GaAlSb2 (C2/m) (+2% biaxial strain in the (001) plane) was studied in r²SCAN (remark: doubtful), where its energy relative to the unstrained cell equals 7.292 meV/atom.